Calculated properties

Q: What does r2SCAN give for Zn7Rh2Ba3 (I4/mmm)?
A: The density ρ is 5.67 g/cm^3, the E_compound − E_competing phases is 57 meV atom⁻¹, the energy of cohesion is 2.58 eV/atom and the N(EF) is 0.43 per eV per atom.

Task: estimate the r2SCAN result for Ta2HfN (P4/nmm).
Answer: density ρ 15.27 g/cm^3, E_compound − E_competing phases 57 meV atom⁻¹, energy of cohesion 7.67 eV/atom and N(EF) 0.57 per eV per atom

Q: What does r2SCAN give for CaMg4Zn2 (Cmmm)?
A: The density ρ is 2.84 g/cm^3, the E_compound − E_competing phases is 15 meV atom⁻¹, the energy of cohesion is 1.82 eV/atom and the N(EF) is 0.44 per eV per atom.

Q: What does r2SCAN give for Hf4N3 (C2/m)?
A: The density ρ is 13.60 g/cm^3, the E_compound − E_competing phases is 41 meV atom⁻¹, the energy of cohesion is 7.41 eV/atom and the N(EF) is 0.34 per eV per atom.

Q: What does r2SCAN give for YB2C2 (P4/mbm)?
A: The density ρ is 4.39 g/cm^3, the E_compound − E_competing phases is -48 meV atom⁻¹, the energy of cohesion is 6.88 eV/atom and the N(EF) is 0.18 per eV per atom.

Q: What does r2SCAN give for Sn6Mn6Sm (P6/mmm)?
A: The density ρ is 7.63 g/cm^3, the E_compound − E_competing phases is 7 meV atom⁻¹ and the N(EF) is 0.55 per eV per atom.

Q: What does r2SCAN+U give for alpha-cobalt metavanadate?
A: The density ρ is 4.24 g/cm^3 and the E_compound − E_competing phases is -4 meV atom⁻¹.

Q: What does r2SCAN give for Y3SbO6 (R3)?
A: The density ρ is 5.23 g/cm^3, the E_compound − E_competing phases is 174 meV atom⁻¹ and the energy of cohesion is 6.33 eV/atom.

Task: estimate the r2SCAN result for GaInCuAgTe4 (I-4).
Answer: density ρ 5.90 g/cm^3, E_compound − E_competing phases 6 meV atom⁻¹ and energy of cohesion 2.99 eV/atom

Q: What does r2SCAN give for Hf7N8 (P-1)?
A: The density ρ is 12.41 g/cm^3, the E_compound − E_competing phases is -5 meV atom⁻¹, the energy of cohesion is 7.49 eV/atom and the N(EF) is 0.20 per eV per atom.

Q: What does r2SCAN give for perovskite-type YRh3B (Pm-3m)?
A: The density ρ is 9.32 g/cm^3, the E_compound − E_competing phases is -52 meV atom⁻¹, the energy of cohesion is 6.15 eV/atom and the N(EF) is 0.60 per eV per atom.

Task: estimate the r2SCAN result for rock-salt scandium arsenide (Fm-3m).
Answer: density ρ 4.85 g/cm^3, E_compound − E_competing phases -408 meV atom⁻¹, energy of cohesion 5.04 eV/atom and N(EF) 0.11 per eV per atom
In the lab, ScAs (Fm-3m) shows a cohesive energy of 227 kcal/mol (six-coordinate structure).

Q: What does r2SCAN give for IrCaSi3 (I4mm)?
A: The density ρ is 6.08 g/cm^3, the E_compound − E_competing phases is -5 meV atom⁻¹, the energy of cohesion is 5.31 eV/atom and the N(EF) is 0.37 per eV per atom.

Q: What does r2SCAN+rVV10 give for PtC4O2N2H10Cl2 (P-1)?
A: The density ρ is 2.94 g/cm^3, the E_compound − E_competing phases is 352 meV atom⁻¹ and the energy of cohesion is 4.03 eV/atom.

Task: estimate the r2SCAN result for In3ZnAu12 (Pmm2).
Answer: density ρ 16.01 g/cm^3, E_compound − E_competing phases 14 meV atom⁻¹, energy of cohesion 3.24 eV/atom and N(EF) 0.31 per eV per atom

Q: What does r2SCAN+U give for Ni16Mg7SrO32 (I-42m)?
A: The density ρ is 4.95 g/cm^3 and the E_compound − E_competing phases is 66 meV atom⁻¹.

Task: estimate the r2SCAN+rVV10 result for magnesium polonide (F-43m).
Answer: density ρ 5.35 g/cm^3, E_compound − E_competing phases -372 meV atom⁻¹ and energy of cohesion 2.87 eV/atom
In experiments on MgPo (NiAs type, P63/mmc), the density is 6.7 g/cm³ (calculated from lattice parameters).

Task: estimate the r2SCAN result for MnCo5Ga4 (R-3m).
Answer: density ρ 8.94 g/cm^3, E_compound − E_competing phases 1 meV atom⁻¹, energy of cohesion 4.03 eV/atom and N(EF) 0.58 per eV per atom

Task: estimate the HSEsol result for Be8RuMg7Si16P32 (P1).
Answer: density ρ 2.54 g/cm^3 and E_compound − E_competing phases 98 meV atom⁻¹

Q: What does r2SCAN+rVV10 give for In3Au3Pd2 (P4/mmm)?
A: The density ρ is 13.46 g/cm^3, the E_compound − E_competing phases is 46 meV atom⁻¹, the energy of cohesion is 3.87 eV/atom and the N(EF) is 0.29 per eV per atom.

Q: What does r2SCAN+rVV10 give for SnHfSrBaO6 (F-43m)?
A: The density ρ is 7.39 g/cm^3, the E_compound − E_competing phases is 20 meV atom⁻¹ and the energy of cohesion is 6.27 eV/atom.

Task: estimate the r2SCAN+rVV10 result for paraguanajuatite (bismuth(III) selenide).
Answer: density ρ 7.46 g/cm^3, E_compound − E_competing phases -73 meV atom⁻¹ and energy of cohesion 3.06 eV/atom
Experiment gives it a density of 7500 kg/m³ and a cohesive energy of 2.62 eV per atom (heats of formation).

Task: estimate the r2SCAN result for ThCu2Rb2Se4 (C2/m).
Answer: density ρ 5.73 g/cm^3, E_compound − E_competing phases 0 meV atom⁻¹ and energy of cohesion 4.13 eV/atom

Q: What does r2SCAN give for hcp Pt (P63/mmc) (no spin)?
A: The density ρ is 21.02 g/cm^3, the energy of cohesion is 5.62 eV/atom and the N(EF) is 1.564 per eV per atom.
In experiments on Pt (Fm-3m), the cohesive energy is 5.6 eV per atom (heat of sublimation). In experiments on Pt (fcc, Fm-3m), the density is 21.4 g/cm³ (293 K).